Within RPBE//r2SCAN+rVV10, the etch step (*Ge)GeH2Cl → *GeH + GeHCl(g) (GeHCl leaving) on Ge(111), with one H on each top Ge atom (1.25 nm² cell) (remark: r2SCAN+rVV10 missed its lab check on barriers; the saddle covers only part of the step) is found to have a ΔE‡ of 1.44 eV and an overall energy barrier (largest increase from any state to a subsequent one, including desorption) of 1.44 eV.

MeCpH adsorbed on Rh(100) (MeCpH: 1-methylcyclopentadiene) was studied in rev-vdW-DF2, where its shortest interfacial C–Rh bond, adsorbate C to surface Rh equals 2.12 Å, its shortest interfacial H–Rh bond, adsorbate H to surface Rh equals 1.88 Å, its longest C-C bond length in the adsorbate equals 1.53 Å and its C-H bond length of the adsorbed species equals 1.16 Å.

An O atom (bonded to 2 In, 1 Ga and 1 Zn; 2.99 Å from the defect) at an O vacancy with one H 4.0 Å away (charge -1; as H on metal; the missing O was bonded to 1 In, 1 Ga and 1 Zn; the metals nearest to the vacant site are Ga at 1.4 Å, In at 1.7 Å, Zn at 2.2 Å, Zn at 3.3 Å and In at 3.5 Å) in InGaZnO₄ in the amorphous phase was studied in LAK on r2SCAN geometries (remark: such values missed their lab check; a learned potential made the glass; metals trap two of the electrons, and in HSE06 such forms are almost never as stable as charge +1), where its ¹⁷O NMR quadrupolar coupling parameter C_Q equals -1.25 MHz.

Within rev-vdW-DF2, the band of the antisymmetric Si-N stretch of NH bonded to two Si (one mode per cell) at the reacting site after the step N-H* + SiMe3(NMe2) → N-SiMe3* + HNMe2 on (101̄0) surface of β-Si₃N₄ bearing 4.5 NH₂ and 4.5 NH per square nanometer (1.3 nm² cell) (remark: the product may have lower forms) is found to have a mean bond length ⟨r⟩ of the stretching bonds of 1.747 Å.

Within LC-ωPBE-D3(BJ)/SMD//B3LYP-D4, the aqueous oxidation of the Ge-Ge bond of Ge(OGeH3)(GeH3)2-GeH3 (a cluster model of germanium under its native oxide) by peracetic acid (3 further explicit waters, etchant at 1 mol/L, multistep oxidation) (remark: this method missed its lab check; ωB97M-V's barriers for Ge and SiGe are far above those from measured etch rates) is found to have an overall free-energy barrier ΔG‡ (25 °C, largest climb from the reactants or any earlier minimum) of 128.7 kJ mol⁻¹ and a common logarithm of the transition-state theory (TST) rate per bond per second in 1 molar etchant at 25 °C of -9.8.

A vacancy–Si defect pair (VAs–SiGa) in zinc blende gallium(III) arsenide (F4̄3m) (charge +1, spin 1/2, about Cs symmetry, nucleus: Ga with 4 As at 2.44 to 2.49 Å, 4.04 Å from the atom with the most spin) was studied in DFT-HSE06 (remark: this charge is never the stable one; the isotropic part lacks core polarization), where its A_iso(⁶⁹Ga) equals 62.4 MHz and its ⁶⁹Ga anisotropic hyperfine parameter b (A∥ = a + 2b) equals 7.79 MHz.

Within ωB97M-V//ωB97X-D3(BJ), the gas-phase dissociation Hf(OMe)4(thf) → Hf(OMe)4 + THF (thf: tetrahydrofuran) (remark: not checked against measurements) is found to have a bond cleavage energy at 0 K of 0.59 eV.

Within ωB97M-V//ωB97X-D3(BJ), Ru(CO)₃ + GeH₄ → RuH(GeH₃)(CO)₃ (gas phase, oxidative addition) is found to have an Eckart transmission coefficient for the highest-energy transition state at 100 °C of 1, an Eckart transmission coefficient for the highest-energy transition state at 200 °C of 1, an Eckart transmission coefficient for the highest-energy transition state at 300 °C of 1 and an Eckart transmission coefficient for the highest-energy transition state at 400 °C of 1.

Within DFT-r2SCAN, Hf substituting for Si near the interface of orthorhombic-phase Hf₀.₅Zr₀.₅O₂(100) on amorphous SiO₂ (2.1 Å into the amorphous SiO2 from interface 2, at a site bonded to 4 O) (remark: one site in one model; a metastable level in HSE06; includes a wider rearrangement of the stack; involves a charge at which the stack's own anions bond to each other; not converged with the cell's size; its depth differs with its charge; the same calculation in HSE06 missed its lab check) is found to have a CTL (+3/+2) relative to the o-Hf₀.₅Zr₀.₅O₂ VBM of 0.43 eV and a CTL (+2/+1) relative to the o-Hf₀.₅Zr₀.₅O₂ VBM of 0.98 eV.

gaseous CoCp(thf) (name: (cyclopentadienyl)(tetrahydrofuran)cobalt) was studied in r2SCAN-D4//ωB97X-D3(BJ) (remark: not checked against measurements), where its vertical ionization potential equals 5.66 eV and its adiabatic IP equals 5.55 eV.

N on O's site with added H near the interface of amorphous Al2O3 on amorphous InGa3Zn2O8 (6.3 Å into the amorphous InGa3Zn2O8 from interface 1) was studied in DFT-HSE06 (remark: one site in one model; the passivant doesn't stay bonded at the defect), where its net spin magnetic moment in charge state +4 equals 0.00 Bohr magnetons.

the reaction AlCl3* → AlCl2* + Cl* on Al/Sc-terminated Al3Sc(111) precovered with 2.5 Me-amd per nm² (2.03 nm² cell, Me-amd: N,N'-dimethylacetamidinate) was studied in optB88-vdW//rev-vdW-DF2 (remark: the same calculation in rev-vdW-DF2 missed its lab check on clean surfaces' barriers; the saddle has no imaginary mode on a rigid slab; the layer rearranges into a higher form than its reference, and a lower one may exist), where its energy of the activated complex relative to the reactant in the gas phase equals -1.50 eV.

Within r2SCAN ΔSCF on r2SCAN+rVV10 geometries, a surface O atom (bonded to Hf, and to Ta of the adsorbate; 0.1 Å below the adsorbate-free surface's top heavy atom) beside the adsorbed product of the step O-H* + TaCl5 → O-TaCl4* + HCl on amorphous HfO₂ with 6.7 OH groups/nm² (coverage 0.84 per nm²) (remark: its lab check passed, but had no case like this; one small patch, and a learned potential made the glass; the product may have lower forms) is found to have an O 1s binding energy (referenced to the vacuum level of the adsorbate-free surface, calibrated to one measured line) of 535.15 eV, an O 1s binding energy shift relative to the substrate peak of 0.80 eV, an O 1s BE shift from the substrate line (initial-state part only) of 0.79 eV and a relaxation contribution to the O 1s chemical shift with respect to the substrate peak of 0.01 eV.

The Mo PKA in molybdenum disulphide (2H polytype, bonded to 6 S, 150-atom cell at 0 K, at r2SCAN+rVV10's lattice, kicked along [-1 0.73 0.27 -0.02], 55° from pointing at a bonded neighbour, on a line that passes 0.8 Å from the Mo atom 3.1 Å ahead, one trajectory after a recoil of 42.8 eV) was studied in r2SCAN molecular dynamics, where its instantaneous KE of the primary recoil (t = 69.3 fs) equals 1.41 eV, its instantaneous KE of the primary recoil (t = 102.54 fs) equals 0.41 eV, its instantaneous KE of the primary recoil (t = 150.75 fs) equals 0.08 eV, its instantaneous KE of the primary recoil (t = 226.68 fs) equals 1.67 eV, its instantaneous KE of the primary recoil (t = 341.88 fs) equals 0.35 eV and its instantaneous KE of the primary recoil (t = 509.46 fs) equals 0.69 eV.

Within DFT-r2SCAN, Mg replacing Ti at the Si-terminated 3C-SiC(111)/C54 TiSi₂(001) coincidence interface (substituting for Ti 3.4 Å from the interface plane, one solute atom per 0.59 nm², matched at 3:7 surface cells, rotated by 10.7°, SiC strained by 1.6% and 1%, with a the shortest axis and c the longest) (remark: not checked against measurements; an idealized interface, with no sites tried inside the SiC) is found to have a solute binding energy relative to a substitutional site in bulk TiSi₂, negative if bound of -0.63 eV.

One Cl2 molecule in Si₃₆O₇₅H₆ model of amorphous SiO₂ with a 1:6 OH-to-Si ratio (at one cell's bottleneck, centred 0.73 Å from the nearest atom of the undisturbed glass, closest contact Cl to H 2.31 Å) was studied in rev-vdW-DF2 on r2SCAN+rVV10 geometries (remark: not checked against measurements; the glass is a bond-switching model), where its percolation barrier for permeation through the glass, measured from the free gas equals 0.92 eV and its percolation barrier for diffusion through the glass, measured from the deepest site equals 1.26 eV.

an H at an O vacancy site in amorphous Sn Zn oxide with Sn and Zn in the atomic ratio 2:1 was studied in DFT-HSE06 (remark: a learned potential made the glass; not checked against measurements), where its σ over sites of the H insertion energy per atom, from H₂ gas into the vacancy, empty charge state 0, filled charge state +1, E_F = CBM equals 0.48 eV and its σ over sites of the H insertion energy per atom, from H₂ gas into the vacancy, empty charge state +2, filled charge state +1, E_F = CBM equals 0.42 eV.

Ta solute in zirconium diboride (P6/mmm) (rich limits set by the pure elements or spontaneous vacancies, ignoring other compounds) was studied in DFT-r2SCAN (remark: not checked against measurements; may not be converged with the cell's size; this route is in doubt), where its activation energy for interstitial diffusion at equilibrium under Zr-rich conditions, referenced to the most stable site equals 13.96 eV and its activation energy for interstitial diffusion at equilibrium under B-rich conditions, referenced to the most stable site equals 17.16 eV.

Within HISS, H-decorated P_Si near the (001) Si–Al₂O₃ interface (3.2 Å into the Si from interface 1, the upper (001) face of Si against Al2O3) (remark: one site in one model; shallow levels aren't counted; the passivant doesn't stay bonded at the defect) is found to have a stable charge state at the Si VBM of 2 e and a defect charge state with the Fermi level at the Si conduction band edge of 0.00 e.

Within binary-encounter-Bethe (BEB) theory on G0W0 levels//ωB97X-D3(BJ), gaseous Mn2(CO)10 (name: dimanganese decacarbonyl) (remark: not checked against measurements) is found to have an electron-impact ionisation rate coefficient for Maxwellian electrons at kT = 2 eV of 9.4e-16 m³/s, an electron-impact ionisation rate coefficient for Maxwellian electrons at kT = 3 eV of 6.2e-15 m³/s, an electron-impact ionisation rate coefficient for Maxwellian electrons at kT = 5 eV of 3.8e-14 m³/s and an electron-impact ionisation rate coefficient for Maxwellian electrons at kT = 10 eV of 2.1e-13 m³/s.

An O atom (bonded to H and P; donating an H bond to O) of intact adsorbed BuPO3H2 on amorphous Al₂O₃ with 7.2 OH groups/nm² (coverage 0.45 per nm²) was studied in PBEsol ΔSCF on r2SCAN+rVV10 geometries (remark: not checked against measurements; one small patch, and a learned potential made the glass; the surface is metastable, as it has a lower form), where its core-level O 1s binding-energy shift (relative to O bonded to H and P in gaseous BuPO3H2) equals -1.50 eV.

Within DFT-r2SCAN, a Ga atom (bonded to 4 O; 3.07 Å from the defect) at an O vacancy holding one H (charge -1; as H on metal; the missing O was bonded to 1 Ga and 3 Zn; nearest metals Zn at 1.8 Å, Zn at 1.9 Å, Zn at 1.9 Å, Ga at 2.3 Å and Zn at 3.2 Å) in amorphous Ga-Zn mixed oxide with a molar Ga-to-Zn ratio of 1:2 (remark: such values missed their lab check; a learned potential made the glass; metals trap two of the electrons, and in HSE06 such forms are almost never as stable as charge +1; the sign means little, as η is near 1) is found to have a ⁷¹Ga QCC (C_Q) of 7.0 MHz and an electric field gradient asymmetry parameter of 0.94.

W on Ga's site with added H near the interface of amorphous HfO2 on amorphous InGaZnO4 (1.4 Å into the amorphous InGaZnO4 from interface 1) was studied in DFT-HSE06 (remark: one site in one model), where its net spin magnetic moment in charge state +2 equals 0.00 Bohr magnetons.

Within DFT-r2SCAN, an O atom (bonded to 1 In, 2 Ga and 1 Zn; 3.49 Å from the defect) at interstitial H (charge -1; as a hydroxyl; nearest metals Ga at 2.5 Å, Zn at 2.6 Å, Zn at 2.6 Å, Zn at 2.9 Å and Ga at 2.9 Å) in amorphous multicomponent oxide with In, Ga and Zn cations in a mole ratio of 1:1:4 (remark: such values missed their lab check; a learned potential made the glass; it may ionize in a larger cell; metals trap two of the electrons, and in HSE06 such forms are almost never as stable as charge +1) is found to have a ¹⁷O NMR quadrupolar coupling parameter C_Q of 2.66 MHz and an electric field gradient asymmetry parameter of 0.53.

Within r2SCAN+rVV10, tris(dimethylamino)silane adsorbed on the clean aluminum(111) surface (coverage 0.91 per nm², intact) is found to have a work function change upon adsorption of -0.73 eV.

In on Si's site next to Pt on Si's site in diamond cubic Si (Fd-3m) (in its lowest form at each charge) was studied in DD-r2SCAN, where its defect relaxation volume for q = 0 equals 10.1 Å³, its lower bound over defect orientations of the formation energy change per unit tensile biaxial strain in the (001) plane, defect charge 0 equals -120 meV/%, its biaxial strain coefficient of the defect formation energy ((001) plane, tensile positive), highest value over all orientations, charge state 0 equals -59 meV/%, its minimum ∂E_form/∂ε over orientations, uniaxial tension along [110] with lateral relaxation, charge state 0 equals -111 meV/% and its dE_f/dε for uniaxial stress ∥ [110] (ε > 0 in tension, q = 0, max. over orientations) equals -2 meV/%.

Within PBEsol on r2SCAN geometries, an extra W atom in amorphous GeS2 (charge 0, mean over cells' lowest sites) (remark: not checked against measurements; a learned potential made the glass; the guest binds to a flaw of the glass in some cells) is found to have a solution energy relative to bulk W of -1.13 eV and an E_sol vs. isolated W atom of -10.28 eV.

Within harmonic transition-state theory on optB88-vdW//rev-vdW-DF2, the formation of C* and O* from CO* on Ir(111) already covered by 7.8 CO per nm² (1.03 nm² cell) (remark: the same calculation in rev-vdW-DF2 missed its lab check on clean surfaces' barriers; the layer rearranges into a higher form than its reference, and a lower one may exist) is found to have a log10 of the rate constant of the forward reaction in s⁻¹ at 200 °C of -23.4, a log10 of the rate constant of the forward reaction in s⁻¹ at 300 °C of -17.2, a log10 of the rate constant of the forward reaction in s⁻¹ at 400 °C of -12.8, a log10 of the reverse rate constant in s⁻¹ at 300 °C, per site at unit coverages of -3.1 and a log₁₀ of the reaction probability per gas-surface collision at 300 °C, without blocking by the layer of -19.8.

Within DFT-PBEsol, a single Fe adatom at a close-packed step of Pt(100) (remark: the same calculation in r2SCAN+rVV10 missed its lab check on barriers) is found to have a terrace hopping barrier, upper terrace of 1.226 eV, a hopping activation energy along the base of the step of 0.863 eV, a barrier for adatom descent by rolling over the step edge, from the upper-edge site of 1.279 eV, an Ehrlich–Schwoebel barrier for hopping (step-descent saddle energy minus terrace saddle energy) of 0.193 eV, a descent saddle-point energy for the exchange mechanism, relative to the upper-edge adsorption site of 0.850 eV and an Ehrlich-Schwoebel (ES) barrier, exchange mechanism, as descent saddle minus terrace saddle of -0.236 eV.

Within PBE0-D3(BJ)/SMD//B3LYP-D4, Si–Si bond rupture on H₂O attack in aqueous medium (silicon represented by the cluster Si(SiH₃)F₂–SiH₃) (2 further explicit waters, in pure water, associative path) (remark: this method missed its lab check) is found to have a Gibbs energy change ΔG for forming the prereaction complex from the separated reactants at 25 °C of 23.3 kJ mol⁻¹, an activation free energy ΔG‡ from the isolated reactants to TS1 at 25 °C (H transfer with formation of the Si-O bond) of 60.2 kJ mol⁻¹, a relative Gibbs energy of the intermediate adduct (25 °C, separated reactants taken as zero) of 33.1 kJ mol⁻¹, a ΔG(TS2) vs. separated reactants (Si–Si cleavage, 2 H transfers, 25 °C) of 92.3 kJ mol⁻¹ and a relative free energy of the product complex (PC) at 25 °C, with the sum of the isolated reactants set to zero of -87.6 kJ mol⁻¹.

Within DFT-HSE06, a Mn-on-In substitution (MnIn) in zinc blende indium(III) phosphide (net spin 4 μB at charge 0 and 5 μB at charge -1) (remark: depends on the cell's size; such values missed their lab check) is found to have an E_rel (q = 0, from the q = -1 geometry) of 0.06 eV, a Huang–Rhys factor S for relaxation in charge state 0 from the geometry of charge state -1 of 2.8, a ħΩ (charge 0, 0/-1 configuration coordinate) of 13 meV, an E_rel (q = -1, from the q = 0 geometry) of 0.07 eV, a Huang–Rhys factor S for relaxation in charge state -1 from the geometry of charge state 0 of 3.3 and a ħΩ (charge -1, 0/-1 configuration coordinate) of 16 meV.

a 4-atom Pt cluster on monolayer 1T-PtSe2 (lowest form found, unreacted with the surface) was studied in r2SCAN+rVV10 (remark: this method missed its lab check; rests on an intact structure that is metastable against reacting with the surface), where its per-atom dissociation energy of the supported cluster into isolated adatoms equals 0.97 eV, its detachment energy of one atom to an isolated adatom equals 1.87 eV, its E_form per atom (vs. bulk metal) equals 2.02 eV, its per-atom atomization energy of the supported cluster, to free atoms and the bare surface equals 4.09 eV and its E_2 + E_2 − E_N (adsorbed clusters, N the total number of atoms) equals 2.41 eV.